{"compound": "cubic ordered Hg0.25Zn0.75S", "space_group": "P-43m, cubic", "method": "GW (G₀W₀@r²SCAN)", "theoretical minimum direct band gap [eV]": 2.59, "spectral weight of the quasiparticle peak at the VBM": 0.77, "QP weight at the CBM": 0.80, "theoretical fundamental gap including spin–orbit effects [eV]": 2.58, "theoretical lowest direct bandgap including spin-orbit interaction [eV]": 2.58}
{"compound": "orthorhombic La5PdTe2", "space_group": "Pbam, orthorhombic", "method": "r²SCAN+rVV10", "density of electronic states at ε_F [per eV per atom]": 1.20}
{"compound": "AlBW MAB phase", "method": "DFT (r2SCAN)", "average W Bader charge [e]": -0.52, "average Al Bader charge [e]": 1.49, "average B Bader charge [e]": -0.98}
{"compound": "monoclinic Al4Cu2Hf3", "space_group": "C2/m, monoclinic", "method": "DFT (r2SCAN)", "σ_abs/V for a small spherical nanoparticle in water at λ = 400–700 nm [μm²/μm³]": 14, "σ_abs/V for a small spherical nanoparticle in water at λ = 700–1350 nm [μm²/μm³]": 5.7}
{"compound": "orthorhombic Ca11Sb9Sn", "space_group": "Iba2, orthorhombic", "method": "r²SCAN+rVV10", "electronic density of states N(E_F) with SO coupling [per eV per atom]": 0.32}
{"compound": "orthorhombic Ba8Sr", "space_group": "Cmcm, orthorhombic", "method": "DFT (r2SCAN)", "average Sr Bader charge [e]": -0.78}
{"compound": "tetragonal AcAl2Hg2", "space_group": "P4/nmm, tetragonal", "method": "DFT (r2SCAN)", "first-neighbor distance r(Hg–Al) [Å]": 2.64, "first-neighbor distance r(Ac–Al) [Å]": 3.51}
{"compound": "monoclinic Cl2FHgRb", "space_group": "P21/m, monoclinic", "method": "r²SCAN+rVV10", "mean Bader basin volume V_Bader of Rb [Å^3]": 25.9, "mean Bader basin volume V_Bader of Hg [Å^3]": 21.2, "mean Bader basin volume V_Bader of Cl [Å^3]": 30.2, "mean Bader basin volume V_Bader of F [Å^3]": 15.9}
{"compound": "tetragonal Ir2LaTaTi", "space_group": "I-4m2, tetragonal", "method": "DFT (r2SCAN)", "bulk resistivity times mean free path along the axis where the product is largest [×10⁻¹⁶ Ω m²]": 26.5}
{"compound": "monoclinic K2LaSbTe4", "space_group": "P2/m, monoclinic", "method": "r²SCAN+SOC", "spin-orbit-induced spin splitting in the valence band [meV]": 0.00, "linear spin-splitting coefficient for holes [eV Å]": 0.00, "spin-splitting energy ΔE (CB) [meV]": 0.00, "spin-splitting parameter α of the conduction band [eV Å]": 0.00}
{"compound": "monoclinic Cs3F6Zn", "space_group": "C2/m, monoclinic", "method": "DFT (r2SCAN)", "average Cs Bader charge [e]": 0.93, "average Zn Bader charge [e]": 1.69, "average F Bader charge [e]": -0.75}
{"compound": "Ba11InAs9", "space_group": "Iba2", "method": "r²SCAN+rVV10", "mean Bader basin volume V_Bader of Ba [Å^3]": 29.1, "mean Bader basin volume V_Bader of In [Å^3]": 23.9, "mean Bader basin volume V_Bader of As [Å^3]": 40.2}